First-principles data

We ran HSE06 on the (110) facet of iridium gallium germanide (IrGaGe2) [Cmcm, orthorhombic] (10.7 Å thick) and found that its work function is 4.47 eV.